HSE06 + SOC run on Ag2CuAsS4 (space group I-4) finished: thermopower of the undoped material at 900 K assuming DOS-proportional scattering = -713 μV/K
r2SCAN+rVV10 run on Ba2SrSb2 (space group P-3m1), at 300 K finished: force from third-order IFCs as % of that from second-order IFCs at classical thermal displacements = 20, four-phonon percentage of the total scattering rate of heat-carrying phonons = 11, tunnelling contribution as a percentage of thermal conductivity = 9
r2SCAN + SOC run on CuPtPS2 (space group Cmc21), conduction-band electrons (remark: The undoped crystal's own electrons and holes change the coefficient by 10 μV/K or more up to 10¹⁹ per cm³ at 300 K, up to 10²⁰ at 600 K and up to 10²⁰ at 900 K, and the second set's often at heavier doping and lower temperature too. Those values hang on the gap, and on giving electrons and holes the same relaxation time. r2SCAN usually makes a gap too narrow. HSE06 gives these bands a gap of 0.71 eV) finished: Seebeck coefficient (1e+18 cm⁻³ doping, 900 K) = -27 μV/K, Seebeck coefficient (1e+19 cm⁻³ doping, 900 K) = -45 μV/K, Seebeck coefficient (1e+20 cm⁻³ doping, 900 K) = -181 μV/K, Seebeck coefficient (1e+21 cm⁻³ doping, 900 K) = -168 μV/K
r2SCAN + SOC run on La2GeWO8 (space group I-4), conduction-band electrons finished: Seebeck coefficient (1e+18 cm⁻³ doping, 600 K) = -732 μV/K, Seebeck coefficient (1e+19 cm⁻³ doping, 600 K) = -534 μV/K, Seebeck coefficient (1e+20 cm⁻³ doping, 600 K) = -335 μV/K, Seebeck coefficient (1e+21 cm⁻³ doping, 600 K) = -140 μV/K
DFT (r2SCAN) run on SrLaGa3O7 (space group Cmm2), at 300 K finished: κph = 1.5 W/(m K), κ_lat without phonon-isotope scattering = 1.5 W/(m K), κL at 100 nm grain size = 1.4 W/(m K), lattice component of thermal diffusivity = 0.67 mm²/s, isochoric heat capacity per unit volume = 2.25 MJ/(m³ K), heat-capacity-weighted mean anharmonic linewidth relative to frequency (%) = 4.7
r2SCAN+rVV10 run on MgInGaTe4 (space group I-4) finished: highest lattice vibrational frequency = 267 cm^-1, highest long-wavelength LO phonon frequency ωLO = 267 cm^-1, ⟨ωph⟩ = 129 cm^-1, first-moment Debye temperature = 248 K, largest gap in the vibrational density of states (VDOS) = 26 cm^-1, zero-point energy = 24.0 meV atom⁻¹
r2SCAN+rVV10 run on Cu2MgSiTe3S (space group Cm) finished: specific isochoric heat capacity cv at T = 298 K = 0.311 J/g·K
DFT (r2SCAN) run on Cu2Ga2SeS3 (space group C2) finished: static dielectric constant ε0 = 10.3
DFT (r2SCAN) run on Ce2(CN2)NCl (space group Cmmm), at 300 K finished: median speed of the phonons responsible for heat conduction along the easiest heat-flow direction = 1.9 km/s, median relaxation time τ of the heat carriers in the direction of maximum thermal conductivity = 5.3 ps
DFT (r2SCAN) run on Li2Ag3PuO6 (space group C2/m), at 300 K finished: frequency at which the normalised accumulated lattice thermal conductivity for 100 nm crystallites reaches 50% = 56 cm^-1, frequency at which the normalised accumulated lattice thermal conductivity for 100 nm crystallites reaches 90% = 158 cm^-1
r2SCAN+U and HSE06 run on GaAlCrF6 (space group C2) (remark: signs depend on the cell's orientation) finished: piezoelectric stress coefficient e34 = -0.12 C m⁻², piezoelectric stress coefficient e36 = 0.33 C m⁻²
DFT (r2SCAN) run on Pt2Mo-type VNi2 (space group Immm), at 600 K (remark: metallic, and in good metals electrons carry most of the heat; by r2SCAN, their part is 51 W/(m K) at 300 K; the lattice part leaves out scattering by electrons, so may be too high) finished: lattice thermal conductivity along the a axis = 18 W/(m K), lattice thermal conductivity along [010] = 14 W/(m K), lattice thermal conductivity along [001] = 12 W/(m K)
DFT (r2SCAN) run on Ca2ThSi8O20 (space group I422) finished: refractive index for light polarized perpendicular to the c axis = 1.625, n (E ∥ c) = 1.611; vs experimental value: refractive index = 1.58 (ekanite, single crystal, at 589 nm, in the basal plane), refractive index = 1.568 (ekanite, single crystal, at 589 nm, along c, natural crystalline, non-metamict)
r2SCAN+rVV10 run on delta-zinc chloride (remark: without LO-TO splitting) finished: highest-frequency Γ mode without LO–TO splitting = 315 cm^-1
r2SCAN+U run on monoclinic double perovskite strontium cobalt tungstate finished: average Sr vibrational frequency ωav = 129 cm^-1, average Co vibrational frequency ωav = 212 cm^-1, average W vibrational frequency ωav = 196 cm^-1, average O vibrational frequency ωav = 416 cm^-1
DFT (r2SCAN) run on ScIn3S6 (space group R3), at 600 K finished: κL along a in a single 100 nm grain = 1.1 W/(m K), lattice thermal conductivity along the b axis within a single 100 nm grain = 1.1 W/(m K), c-axis lattice thermal conductivity of a single 100 nm grain = 1.2 W/(m K)
r2SCAN+U and HSE06 run on Y2NiPdO6 (space group P21/c) finished: position of the strongest infrared absorption band = 551 cm^-1, maximum IR mode intensity = 958 km/mol, total infrared intensity = 7060 km/mol, maximum polar-mode LO frequency ωLO = 668 cm^-1
r2SCAN+rVV10 run on Ba2CaP2 (space group P21/c), at 300 K finished: κL along a in a single 100 nm grain = 0.73 W/(m K), lattice thermal conductivity along the b axis within a single 100 nm grain = 0.90 W/(m K), c-axis lattice thermal conductivity of a single 100 nm grain = 0.85 W/(m K)
r2SCAN + SOC run on SbAsS3 (space group Pnma) finished: Seebeck coefficient S of the undoped material at 900 K = -446 μV/K
r2SCAN+rVV10 run on SrCaTe2 (space group R-3m), at 600 K finished: lattice thermal conductivity along the a axis = 3.0 W/(m K), lattice thermal conductivity along [010] = 3.0 W/(m K), lattice thermal conductivity along [001] = 3.3 W/(m K)
DFT (r2SCAN) run on Bi3SbS6 (space group Cmc21) finished: refractive index na (E ∥ a) = 3.276, refractive index for light polarized along the b axis = 3.420, n (E ∥ c) = 3.620
DFT (r2SCAN) run on BaY6Si3B6O24F2 (space group P3m1) (remark: signs depend on the cell's orientation) finished: r33^ion = -2.39 pm/V, r51^ion = 0.70 pm/V, r13^ion = 0.42 pm/V, r22^ion = 0.04 pm/V
DFT (r2SCAN) run on YScSi2O7 (space group C2) (remark: signs depend on the cell's orientation) finished: NLO coefficient d14 = 0.72 pm/V, NLO coefficient d22 = 0.48 pm/V, NLO coefficient d23 = -0.42 pm/V, NLO coefficient d16 = 0.25 pm/V
DFT (r2SCAN) run on Ba3Al2F12 (space group Pnnm) finished: average second-order on-site IFC of Ba atoms = 97 N/m, average second-order on-site IFC of Al atoms = 412 N/m, average second-order on-site IFC of F atoms = 126 N/m